Relaxed structures from a DFT study of these cases:
- an O vacancy with added H near the interface of amorphous HfO2 on amorphous Al2O3
- an O vacancy near the interface of amorphous HfO2 on amorphous Al2O3

They can include metastable forms and reference structures, such as a clean host or a free molecule. Learned potentials proposed many of the starting structures, and made any amorphous part.

A periodic cell (Al52HHf40O157, charge +3), relaxed in r2SCAN:
250
Lattice="11 0 0 0 11 0 0 0 23.3476" pbc="T T T"
Al 3.313 7.157 0.02
O 0.751 4.505 0.14
Hf 0.058 6.544 0.233
Hf 1.2 9.489 0.334
Hf 4.687 2.299 0.446
O 9.663 3.073 0.505
O 3.769 5.447 0.526
O 2.427 0.156 0.551
O 7.108 7.252 0.632
Hf 8.157 1.837 0.812
Hf 4.512 9.998 0.976
Hf 8.07 8.935 1.085
O 1.748 7.596 1.172
O 10.057 8.218 1.152
O 4.417 7.83 1.339
O 8.584 10.981 1.49
O 7.482 4.97 1.575
O 0.97 1.911 1.674
Hf 5.378 5.829 1.818
O 6.314 9.821 1.799
O 4.408 1.162 2.023
O 5.06 3.772 1.988
O 10.186 5.629 2.02
Hf 0.026 3.726 2.106
O 0.915 9.823 2.369
O 7.061 1.773 2.653
O 3.466 9.94 2.687
Hf 2.343 0.711 2.753
O 1.646 4.36 2.959
Hf 2.912 8.004 3.064
Hf 10.69 8.29 3.13
O 8.443 9.019 3.168
Hf 8.445 5.262 3.304
O 3.916 6.27 3.324
Hf 7.373 10.881 3.354
O 9.509 3.465 3.519
O 6.611 6.449 3.494
Hf 5.269 2.64 3.672
O 1.21 7.103 3.682
O 3.466 1.835 4.143
O 9.424 6.954 4.18
O 1.248 0.852 4.446
O 7.035 3.985 4.353
O 8.938 0.541 4.5
Hf 2.504 5.165 4.471
O 4.434 4.253 4.676
Hf 7.464 7.935 4.72
O 6.35 9.727 4.735
Hf 8.361 2.492 5.038
O 3.198 8.477 4.983
O 10.782 9.13 4.96
O 6.416 1.572 5.178
Hf 10.745 0.089 5.466
O 1.881 3.533 5.541
Hf 5.793 5.513 5.556
O 7.783 6.028 5.738
O 5.715 7.516 5.832
O 1.391 6.091 6.043
Hf 4.639 9.268 6.006
O 4.148 0.248 6.086
Hf 2.605 1.627 6.073
O 10.085 5.109 6.127
Hf 10.495 7.196 6.084
O 10.264 2.079 6.17
O 8.574 8.586 6.229
H 3.824 5.916 6.526
O 1.4 0.025 6.832
O 8.092 3.187 6.898
O 4.327 2.833 7.02
Hf 0.644 4.121 7.007
Hf 5.63 1.234 7.192
O 0.861 8.243 7.328
O 9.885 10.636 7.4
O 7.705 0.821 7.517
O 6.224 5.033 7.476
Hf 8.428 5.106 7.494
Hf 7.918 9.83 7.59
Hf 2.445 7.038 7.679
O 5.871 10.093 7.679
O 1.606 2.421 7.824
O 3.7 8.67 7.833
O 9.584 6.916 7.866
Hf 9.405 1.803 8.068
O 10.06 3.819 8.41
O 1.567 5.299 8.361
Hf 0.627 9.996 8.38
O 3.89 0.781 8.672
Hf 4.896 4.032 8.659
O 6.011 2.363 8.932
O 4.102 5.949 9.303
O 10.997 0.832 9.364
O 8.419 9.254 9.38
Hf 4.304 9.901 9.406
O 8.349 5.479 9.543
Hf 2.229 1.662 9.622
O 3.185 3.529 9.684
O 2.034 7.324 9.814
O 2.134 10.348 9.754
Hf 9.409 7.317 9.872
O 10.988 8.688 9.938
O 8.866 2.181 9.995
O 5.848 8.446 10.008
Hf 2.166 5.235 10.284
O 5.848 10.927 10.439
O 0.79 3.784 10.542
Hf 9.58 4.05 10.522
O 5.615 4.004 10.786
Hf 5.618 1.877 10.88
Hf 4.677 7.084 10.88
O 10.532 6.038 10.995
O 3.631 8.838 11.147
Hf 7.277 9.616 11.085
O 3.728 1.51 11.242
Hf 10.183 0.872 11.295
Hf 1.516 8.916 11.367
O 8.4 7.875 11.512
O 1.292 1.453 11.582
O 8.239 0.297 11.772
O 3.2 6.015 11.948
O 6.207 6.458 12.048
O 10.18 2.717 12.119
O 8.265 4.414 12.058
Al 6.536 4.699 12.082
O 10.977 10.125 12.084
Al 0.889 3.183 12.222
Al 2.748 1.216 12.724
O 6.467 2.103 12.704
Al 10.746 6.272 12.76
O 1.111 7.458 12.815
Al 7.521 7.324 12.998
O 6.835 9.082 13.003
O 0.676 4.79 13.089
O 2.135 10.434 13.177
Al 8.122 1.334 13.343
O 2.263 2.92 13.351
O 4.246 0.637 13.644
O 9.084 6.323 13.564
Al 2.722 6.632 13.592
O 9.83 0.73 13.672
O 6.588 4.569 13.872
Al 0.338 10.667 13.867
Al 8.383 4.535 13.988
O 3.552 8.196 13.968
Al 5.62 1.548 14.196
O 8.644 2.803 14.305
Al 3.579 10.011 14.255
O 4.375 5.853 14.441
O 7.015 0.476 14.526
Al 1.545 4.097 14.669
O 6.757 7.282 14.744
Al 6.833 9.712 14.67
O 0.885 1.199 14.858
Al 10.236 2.111 14.911
Al 4.903 7.529 14.995
Al 5.378 4.593 15.13
O 1.978 5.853 15.062
O 10.835 9.628 15.203
O 10.848 3.817 15.334
O 5.175 9.485 15.295
O 5.21 2.79 15.401
O 8.232 9.167 15.607
O 8.437 5.191 15.796
O 3.067 10.8 15.775
Al 8.213 7.3 15.892
Al 2.199 1.346 16.027
O 2.41 3.2 15.981
O 9.992 7.07 16.204
O 9.67 1.203 16.322
Al 9.328 10.404 16.348
Al 10.256 5.191 16.421
Al 0.067 8.45 16.499
O 4.29 7.308 16.657
Al 2.337 6.283 16.799
O 5.846 4.892 16.872
Al 4.352 10.296 16.993
Al 5.515 2.384 17.167
O 1.636 7.923 17.155
O 5.313 0.709 17.347
Al 7.622 4.651 17.306
O 0.749 5.518 17.34
O 7.257 2.846 17.352
O 7.364 7.159 17.482
Al 8.521 1.644 17.555
O 10.35 9.681 17.629
O 8.015 10.97 17.591
O 2.498 1.552 17.738
Al 2.551 3.395 17.772
Al 5.612 7.604 17.794
O 9.607 4.395 17.946
O 3.202 5.173 17.898
O 5.524 9.318 18.013
O 2.97 10.073 18.202
O 4.417 3.16 18.415
Al 4.909 4.973 18.453
Al 2.116 8.66 18.695
Al 6.863 10.258 18.682
O 1.171 3.562 18.93
Al 0.159 5.084 19.037
O 9.137 2.051 19.13
O 7.65 5.122 19.051
Al 2.681 0.52 19.245
O 5.332 6.576 19.167
Al 10.689 10.381 19.229
Al 8.027 7.001 19.261
O 0.852 0.648 19.526
O 9.753 6.86 19.496
O 7.668 8.874 19.496
Al 8.839 3.824 19.592
O 0.684 9.001 19.683
O 3.08 7.928 19.939
O 1.139 6.273 19.959
O 6.708 0.438 20.081
Al 0.973 2.318 20.189
O 2.74 2.016 20.272
O 5.39 4.439 20.259
Al 3.995 3.215 20.381
O 9.458 10.79 20.399
Al 8.27 1.278 20.536
O 10.292 4.224 20.538
Al 0.017 7.566 20.461
O 3.773 10.668 20.535
Al 2.71 6.319 20.779
O 7.861 3.051 20.881
Al 5.734 6.102 20.986
O 7.28 6.988 20.99
O 3.013 4.543 21.116
Al 3.988 8.897 21.145
Al 7.258 8.733 21.206
Al 5.295 0.324 21.254
O 5.078 2.25 21.416
O 5.67 9.395 21.526
Al 6.396 3.496 21.652
O 4.336 6.979 21.72
O 0.473 2.405 21.907
Al 9.548 10.634 22.145
O 0.083 8.091 22.173
O 8.465 1.008 22.321
Al 10.378 3.868 22.341
O 6.391 5.11 22.417
O 1.948 6.344 22.426
O 8.398 9.307 22.441
O 9.449 5.541 22.715
O 3.121 8.97 22.78
Al 2.513 4.562 22.895
O 0.086 10.957 22.902
O 5.161 0.408 23.038
O 2.821 2.797 23.229
Al 1.343 1.537 23.278
O 6.614 2.739 23.316
Al 7.784 5.738 23.318

A periodic cell (Al52HHf40O157, charge +3), relaxed in r2SCAN:
250
Lattice="11 0 0 0 11 0 0 0 23.3476" pbc="T T T"
O 0.726 4.486 0.117
Hf 0.058 6.518 0.192
Hf 1.139 9.429 0.318
Hf 4.642 2.203 0.428
O 2.324 0.112 0.516
O 9.599 3.079 0.491
O 3.884 5.357 0.53
O 6.99 7.222 0.485
Hf 8.113 1.802 0.796
O 9.916 8.099 1.041
Hf 8.002 8.835 1.011
Hf 4.437 9.981 1.035
O 8.509 10.913 1.371
O 7.448 4.981 1.497
O 1.397 7.601 1.485
O 4.353 7.728 1.459
O 0.82 1.876 1.596
O 6.264 9.724 1.727
Hf 5.406 5.724 1.923
O 4.397 0.988 1.984
O 5.01 3.619 2.044
Hf -0.001 3.712 2.078
O 10.245 5.732 2.083
O 0.575 9.886 2.264
O 3.176 9.806 2.615
Hf 1.969 0.53 2.69
O 6.97 1.653 2.674
O 1.651 4.258 2.921
Hf 10.67 8.065 2.978
O 8.507 8.921 3.084
Hf 8.433 5.35 3.195
Hf 2.975 7.866 3.213
Hf 7.424 10.727 3.236
O 3.953 6.104 3.37
O 6.74 6.644 3.421
O 9.508 3.514 3.485
Hf 5.091 2.328 3.594
O 3.191 1.62 3.994
O 1.265 6.957 3.993
O 7.129 4.084 4.187
O 8.893 0.654 4.29
O 0.889 0.725 4.377
Hf 2.626 4.92 4.447
O 9.391 6.911 4.356
O 6.16 9.768 4.497
O 4.438 3.961 4.693
O 0.007 8.965 4.85
Hf 7.528 7.935 4.878
Hf 8.346 2.509 4.961
O 3.531 8.477 5.01
O 6.298 1.911 5.333
Hf 10.372 10.792 5.466
O 1.832 3.4 5.568
O 8.625 9.471 5.706
Hf 2.264 1.402 5.854
Hf 6.005 4.616 5.86
Hf 0.236 7.18 5.925
O 10.002 1.976 6.15
O 10.536 5.207 6.146
O 7.44 6.13 6.075
Hf 4.767 9.58 6.068
O 4.103 0.536 6.196
O 2.021 5.936 6.2
O 4.745 6.222 6.638
O 6.451 8.428 6.61
O 7.774 3.667 6.693
O 1.238 10.866 6.673
H 5.417 6.921 6.814
Hf 0.959 4.154 7.239
O 4.979 3.551 7.29
Hf 8.876 5.322 7.309
Hf 5.696 1.543 7.447
O 1.271 8.155 7.37
O 7.76 0.952 7.525
Hf 7.764 9.861 7.482
O 9.895 10.563 7.53
O 9.703 7.261 7.557
O 1.659 2.314 7.808
Hf 2.967 6.993 7.833
O 5.804 10.504 7.837
O 3.848 8.833 7.884
Hf 9.596 1.667 8.117
O 10.144 3.766 8.255
Hf 0.715 9.923 8.365
O 1.695 5.458 8.574
O 3.954 1.077 8.773
Hf 4.835 4.155 9.234
O 6.107 2.474 9.269
O 8.546 5.592 9.302
O 4.499 6.134 9.274
O 8.373 9.255 9.284
O 0.039 0.801 9.411
Hf 4.342 10.124 9.463
Hf 2.22 1.742 9.712
Hf 9.473 7.485 9.689
O 2.187 10.458 9.69
O 3.089 3.686 9.878
O 0.088 8.695 9.892
O 8.948 2.226 9.96
O 2.43 7.41 9.981
O 5.817 8.586 10.045
O 0.71 3.72 10.441
Hf 9.57 4.07 10.454
Hf 1.802 5.513 10.622
O 5.87 10.993 10.569
O 10.67 6.111 10.841
Hf 4.549 7.315 10.944
Hf 7.321 9.646 11.038
Hf 5.632 1.859 11.188
O 5.486 3.993 11.156
O 3.697 1.51 11.331
O 3.681 9.147 11.291
Hf 10.149 0.935 11.356
O 8.498 7.87 11.41
Hf 1.579 9.062 11.41
O 1.266 1.482 11.645
O 8.205 0.395 11.763
O 8.238 4.5 11.941
O 3.273 5.976 12.005
O 6.191 6.604 12.029
O 10.155 2.816 12.147
O 10.945 10.164 12.073
Al 0.871 3.214 12.183
Al 6.533 4.877 12.171
Al 10.744 6.375 12.66
O 1.139 7.507 12.692
Al 2.722 1.266 12.818
O 0.798 4.931 12.809
Al 7.592 7.378 12.933
O 6.411 2.03 12.988
O 7.003 9.125 12.968
O 2.104 10.435 13.152
O 2.23 2.991 13.345
Al 8.059 1.33 13.432
O 9.139 6.339 13.493
O 9.828 0.775 13.646
Al 2.827 6.57 13.641
O 4.168 0.676 13.783
Al 0.322 10.686 13.85
O 6.695 4.728 13.902
O 3.544 8.182 13.947
Al 8.455 4.565 13.986
Al 3.537 9.988 14.227
O 8.645 2.833 14.32
O 4.419 5.915 14.475
O 7.106 0.383 14.636
Al 5.574 1.381 14.597
Al 1.605 4.067 14.687
O 6.81 7.393 14.723
Al 6.898 9.62 14.678
O 0.912 1.212 14.806
Al 10.253 2.147 14.867
Al 4.928 7.583 15.007
Al 5.457 4.691 15.128
O 1.972 5.818 15.05
O 10.86 3.897 15.18
O 5.181 9.489 15.205
O 10.836 9.655 15.186
O 5.218 2.967 15.355
O 8.286 9.156 15.668
O 8.462 5.245 15.781
O 2.92 10.619 15.772
Al 8.255 7.311 15.909
Al 2.197 1.252 16.035
O 2.382 3.131 15.994
O 10.039 7.084 16.173
O 9.71 1.242 16.3
Al 9.349 10.438 16.335
Al 10.268 5.203 16.403
Al 0.091 8.475 16.483
O 5.205 0.833 16.582
O 4.38 7.429 16.684
Al 2.253 6.237 16.811
O 5.897 4.939 16.885
Al 4.357 10.276 16.878
Al 5.494 2.476 17.07
O 1.655 7.915 17.145
O 7.245 2.842 17.343
Al 7.671 4.659 17.315
O 0.725 5.492 17.358
Al 8.558 1.69 17.532
O 7.411 7.179 17.495
O 8.045 0.015 17.599
O 10.37 9.706 17.613
O 2.504 1.484 17.74
Al 2.551 3.337 17.77
Al 5.682 7.697 17.817
O 9.576 4.341 17.877
O 3.209 5.161 17.859
O 5.635 9.465 17.943
O 3.081 10.053 18.222
O 4.41 3.121 18.358
Al 4.913 5.004 18.418
Al 2.178 8.657 18.672
Al 7.022 10.203 18.727
O 1.17 3.533 18.925
Al 0.157 5.047 19.038
O 9.156 2.049 19.124
O 7.637 5.112 19.067
O 5.357 6.62 19.156
Al 10.697 10.359 19.225
Al 2.675 0.479 19.264
Al 8.066 6.927 19.258
O 0.854 0.612 19.547
O 9.796 6.819 19.464
O 7.715 8.799 19.514
Al 8.817 3.817 19.565
O 0.709 8.974 19.639
O 6.696 0.426 20.044
O 1.136 6.197 20.048
O 3.049 7.896 19.986
Al 0.974 2.293 20.168
O 5.313 4.426 20.192
O 2.734 1.994 20.269
Al 3.955 3.211 20.383
Al 0.047 7.546 20.425
O 9.43 10.767 20.367
Al 8.266 1.275 20.503
O 10.256 4.218 20.521
O 3.724 10.632 20.593
O 7.829 3.022 20.844
Al 2.704 6.292 20.844
Al 5.764 6.051 20.91
O 7.324 6.922 21.006
Al 5.274 0.273 21.231
O 2.985 4.519 21.188
Al 7.247 8.658 21.207
Al 3.969 8.888 21.16
O 5.047 2.216 21.402
O 5.67 9.356 21.453
Al 6.368 3.43 21.627
O 4.392 6.936 21.704
O 0.426 2.384 21.876
O 0.145 8.064 22.147
Al 9.501 10.617 22.122
O 8.445 1.009 22.293
Al 10.337 3.846 22.314
O 6.381 5.035 22.323
O 8.386 9.272 22.396
O 2.039 6.374 22.577
O 9.43 5.516 22.72
O 0.057 10.899 22.838
O 3.156 8.877 22.865
O 5.088 0.328 23.01
Al 2.525 4.522 22.955
Al 1.275 1.491 23.219
Al 7.727 5.737 23.201
O 2.775 2.745 23.261
O 6.563 2.686 23.313
Al 3.549 7.071 23.327

A periodic cell (Al52HHf40O157, charge +3), relaxed in r2SCAN:
250
Lattice="11 0 0 0 11 0 0 0 23.3476" pbc="T T T"
O 0.756 4.496 0.077
Hf 0.068 6.513 0.17
Hf 1.187 9.454 0.247
Hf 4.644 2.21 0.408
O 2.373 0.128 0.484
O 9.635 3.094 0.483
O 3.941 5.356 0.473
O 6.947 7.186 0.47
Hf 8.121 1.852 0.759
O 9.813 8.014 1.02
Hf 7.946 8.818 0.957
Hf 4.421 9.992 1.009
O 8.471 10.944 1.325
O 4.345 7.736 1.425
O 7.493 4.933 1.451
O 1.357 7.654 1.468
O 0.863 1.867 1.581
O 6.242 9.716 1.721
Hf 5.449 5.73 1.878
O 4.396 1.002 1.996
O 5.026 3.629 2.039
Hf 0.083 3.721 2.038
O 10.302 5.691 2.036
O 0.551 9.941 2.171
O 3.163 9.798 2.607
Hf 1.994 0.544 2.698
O 7.003 1.71 2.7
O 1.752 4.253 2.87
Hf 10.684 8.157 2.873
O 8.537 8.993 3.036
Hf 8.482 5.352 3.134
Hf 2.998 7.829 3.15
Hf 7.426 10.777 3.165
O 3.983 6.082 3.32
O 6.841 6.695 3.256
O 9.644 3.514 3.482
Hf 5.083 2.358 3.578
O 1.28 6.907 3.922
O 3.19 1.685 4.02
O 7.267 4.099 4.185
O 8.909 0.593 4.301
O 9.449 6.935 4.278
O 0.931 0.692 4.4
Hf 2.666 4.877 4.449
O 6.211 9.785 4.473
O 4.498 4.016 4.713
Hf 7.561 8.02 4.709
O 0.072 8.996 4.742
Hf 8.505 2.5 4.88
O 3.582 8.353 4.963
O 6.299 2.063 5.371
O 1.703 3.427 5.536
Hf 10.384 10.753 5.506
Hf 0.266 7.15 5.704
O 8.7 9.367 5.732
Hf 2.254 1.411 5.893
O 7.317 6.138 5.876
Hf 6.16 4.216 5.974
O 4.102 0.42 6.146
Hf 4.769 9.462 6.061
O 10.085 1.918 6.174
O 2.054 5.99 6.192
O 10.346 5.49 6.433
H 6.789 6.737 6.481
O 6.431 8.299 6.495
O 8.034 3.539 6.614
O 1.252 10.844 6.717
O 4.731 3.268 7.196
Hf 0.753 4.118 7.218
Hf 5.624 1.344 7.428
O 0.901 8.118 7.387
O 7.691 0.786 7.485
O 9.856 10.53 7.537
Hf 8.563 5.362 7.595
Hf 7.824 9.564 7.572
O 1.644 2.344 7.799
O 3.684 8.783 7.842
O 6.441 5.115 7.868
O 8.818 7.483 7.88
O 5.787 10.301 7.852
Hf 2.578 7.088 8.005
Hf 9.416 1.633 8.118
O 10.024 3.736 8.323
Hf 0.637 9.998 8.445
O 1.452 5.398 8.559
O 3.922 0.962 8.762
Hf 5.007 4.207 8.997
O 6.102 2.393 9.147
O 4.192 6.137 9.184
O 10.969 0.811 9.394
O 8.437 9.505 9.509
Hf 4.293 10.03 9.456
O 8.611 5.557 9.572
Hf 2.247 1.821 9.707
O 3.129 3.726 9.777
O 2.158 10.429 9.763
Hf 9.408 7.523 9.866
O 8.886 2.188 10.013
O 2.146 7.388 9.978
O 5.836 8.522 10.009
O 0.02 8.749 9.957
O 0.74 3.638 10.501
Hf 9.594 4.013 10.543
Hf 1.893 5.349 10.548
O 5.753 10.96 10.622
O 10.7 6.078 10.936
Hf 4.609 7.203 10.897
Hf 5.623 1.894 11.046
O 5.573 4.047 10.98
Hf 7.245 9.682 11.117
O 3.662 8.978 11.236
O 3.695 1.629 11.303
Hf 10.143 0.854 11.355
Hf 1.545 8.992 11.445
O 8.416 7.909 11.512
O 1.275 1.418 11.629
O 8.184 0.383 11.83
O 8.263 4.438 12.05
O 3.25 6.013 11.979
O 6.195 6.544 12.048
O 10.951 10.129 12.141
O 10.166 2.717 12.188
Al 0.879 3.127 12.24
Al 6.543 4.803 12.18
Al 10.778 6.313 12.729
Al 2.743 1.214 12.772
O 6.469 2.143 12.837
O 1.146 7.49 12.821
O 0.806 4.838 12.911
Al 7.54 7.369 13.007
O 6.898 9.115 13.046
O 2.139 10.425 13.201
Al 8.104 1.355 13.424
O 2.256 2.916 13.371
O 9.129 6.33 13.534
O 4.267 0.626 13.634
Al 2.782 6.61 13.629
O 9.812 0.733 13.705
O 6.629 4.619 13.931
Al 0.331 10.676 13.897
Al 8.419 4.55 14.024
O 3.583 8.19 13.968
Al 5.61 1.525 14.279
Al 3.606 10.002 14.264
O 8.642 2.817 14.36
O 4.387 5.842 14.451
O 7.017 0.475 14.606
Al 1.582 4.103 14.66
O 6.78 7.301 14.746
Al 6.849 9.707 14.716
O 0.896 1.207 14.843
Al 10.251 2.134 14.908
Al 4.921 7.513 15.005
O 1.957 5.85 15.055
O 10.855 3.879 15.224
Al 5.383 4.593 15.159
O 10.841 9.64 15.224
O 5.181 9.486 15.306
O 5.2 2.785 15.448
O 8.247 9.169 15.646
O 8.447 5.22 15.795
O 3.09 10.821 15.768
Al 8.229 7.301 15.899
Al 2.19 1.341 16.038
O 2.391 3.195 15.984
O 10.002 7.078 16.192
O 9.721 1.226 16.334
Al 10.267 5.202 16.419
Al 9.345 10.422 16.359
Al 0.068 8.449 16.507
O 4.295 7.304 16.654
Al 2.3 6.268 16.804
O 5.854 4.896 16.884
Al 4.338 10.29 17.008
Al 5.524 2.363 17.206
O 1.639 7.924 17.154
Al 7.641 4.684 17.329
O 5.354 0.676 17.394
O 7.26 2.858 17.384
O 0.737 5.517 17.357
Al 8.556 1.68 17.545
O 7.365 7.132 17.468
O 8.034 0.008 17.581
O 10.344 9.671 17.636
O 2.467 1.542 17.743
Al 2.521 3.386 17.771
Al 5.615 7.587 17.782
O 9.584 4.376 17.907
O 3.182 5.165 17.898
O 5.505 9.297 18.007
O 2.961 10.072 18.203
O 4.378 3.133 18.393
Al 4.884 4.953 18.431
Al 6.827 10.296 18.615
Al 2.12 8.663 18.686
O 1.152 3.552 18.935
Al 0.143 5.06 19.028
O 9.176 2.046 19.127
O 7.625 5.138 19.081
O 5.314 6.561 19.144
Al 2.651 0.506 19.246
Al 8.044 6.992 19.226
Al 10.668 10.364 19.228
O 7.653 8.884 19.416
O 0.826 0.623 19.527
O 9.766 6.877 19.462
Al 8.804 3.826 19.559
O 0.684 8.993 19.678
O 3.036 7.902 19.964
O 6.686 0.429 20.067
O 1.1 6.213 20.07
Al 0.942 2.296 20.152
O 5.32 4.398 20.213
O 2.7 1.989 20.292
Al 3.934 3.199 20.371
Al 0.015 7.564 20.439
O 9.424 10.768 20.386
Al 8.261 1.264 20.486
O 10.241 4.227 20.519
O 3.726 10.638 20.555
O 7.807 3.009 20.815
Al 2.699 6.301 20.809
Al 5.793 6.056 20.873
O 7.308 7.003 20.958
Al 7.242 8.749 21.109
Al 3.983 8.896 21.11
Al 5.262 0.288 21.223
O 2.977 4.533 21.156
O 5.019 2.217 21.416
O 5.66 9.382 21.469
Al 6.348 3.443 21.583
O 4.412 6.946 21.655
O 0.426 2.391 21.869
Al 9.503 10.638 22.132
O 0.149 8.094 22.163
O 8.469 1.047 22.286
Al 10.353 3.851 22.292
O 6.433 5.051 22.274
O 8.36 9.298 22.375
O 2.067 6.397 22.572
O 9.451 5.531 22.691
O 3.178 8.886 22.831
O 0.081 10.919 22.814
Al 2.55 4.539 22.921
O 5.102 0.341 23.015
Al 1.302 1.501 23.191
O 2.786 2.766 23.245
Al 7.753 5.736 23.177
O 6.555 2.711 23.293
Al 3.604 7.072 23.267
